{"compound": "NbTi on amorphous ZrO2", "method": "r2SCAN with HSE06 band edges", "remark": "a learned potential made the glass; doubtful", "p-type barrier height [eV]": 4.032}
{"compound": "a-Nb0.9Hf0.1O2.45/4H-SiC", "method": "r2SCAN with hybrid band edges", "remark": "a learned potential made the glass", "hole tunneling barrier [eV]": 2.574}
{"compound": "largely disordered Hf3Ba/a-ZrO2, with 2 interfacial O atoms per nm²", "method": "r2SCAN with HSE06 band edges", "remark": "a learned potential made the glass; doubtful", "p-type barrier height [eV]": 4.37}
{"compound": "crystalline W3Mo/a-ZrO2, with 4.5 interfacial O atoms per nm²", "method": "r2SCAN with HSE06 band edges", "remark": "a learned potential made the glass; doubtful", "p-type barrier height [eV]": 3.756}
{"compound": "largely disordered TlW/a-ZrO2, with 2 interfacial O atoms per nm²", "method": "r2SCAN with HSE06 band edges", "remark": "a learned potential made the glass; doubtful", "p-type barrier height [eV]": 3.638}
{"compound": "Ta3Hf/a-Al2O3", "method": "r2SCAN with HSE06 band edges", "remark": "a learned potential made the glass; doubtful", "p-type barrier height [eV]": 4.671}
{"compound": "crystalline Ir3Re/a-Al2O3", "method": "r2SCAN with HSE06 band edges", "remark": "a learned potential made the glass; doubtful", "p-type barrier height [eV]": 3.503}
{"compound": "Sn(101) contact to 1L-Bi2Se3", "method": "r2SCAN+rVV10 with HSE06 band edges", "remark": "this method failed a lab check: a barrier's change between two contacts, against spectra", "p-type barrier height [eV]": 1.708}